ThIr2 (#227) | r2SCAN | number of electrons in occupied 6d states per Th atom 2.8 | Th 6d-band center vs. E_F (occupied states) -3.33 eV | number of electrons in occupied 5f states per Th atom 0.7 | Th 5f-band center vs. E_F (occupied states) -2.18 eV | number of electrons in occupied 5d states per Ir atom 7.9 | Ir 5d-band center vs. E_F (occupied states) -3.10 eV
Y2Ru2Si (#15) | r2SCAN | number of electrons in occupied 4d states per Y atom 1.9 | Y 4d-band center vs. E_F (occupied states) -2.28 eV | number of electrons in occupied 4d states per Ru atom 7.5 | Ru 4d-band center vs. E_F (occupied states) -2.14 eV | number of electrons in occupied 3p states per Si atom 2.7 | Si 3p-band center vs. E_F (occupied states) -3.52 eV
RuRhSb6 (C2/m) | r²SCAN+rVV10 | number of electrons in occupied 5p states per Sb atom 3.2 | Sb 5p-band center vs. E_F (occupied states) -2.71 eV
Zn3Mn2Ta4O16 (#1) | r²SCAN+U | number of electrons in occupied 2p states per O atom 5.0 | barycentre of the filled part of the O 2p band referenced to the valence band edge E_v -2.98 eV
MgGeTeO6 (#163) | r2SCAN | number of electrons in occupied 5p states per Te atom 1.2 | barycentre of the filled part of the Te 5p band referenced to the valence band edge E_v -5.18 eV | number of electrons in occupied 2p states per O atom 5.1 | barycentre of the filled part of the O 2p band referenced to the valence band edge E_v -2.42 eV
Sr2MgZn2 (#15) | r2SCAN | number of electrons in occupied 3d states per Zn atom 10 | Zn 3d-band center vs. E_F (occupied states) -7.27 eV
CsMgPdF6 (#74) | r2SCAN | number of electrons in occupied 5p states per Cs atom 6.0 | barycentre of the filled part of the Cs 5p band referenced to the valence band edge E_v -6.81 eV | number of electrons in occupied 4d states per Pd atom 7.9 | barycentre of the filled part of the Pd 4d band referenced to the valence band edge E_v -3.19 eV | number of electrons in occupied 2p states per F atom 5.7 | barycentre of the filled part of the F 2p band referenced to the valence band edge E_v -3.99 eV
Rb3Cu2ZnF9 (#5) | r²SCAN+U | number of electrons in occupied 2p states per F atom 5.8 | barycentre of the filled part of the F 2p band referenced to the valence band edge E_v -2.54 eV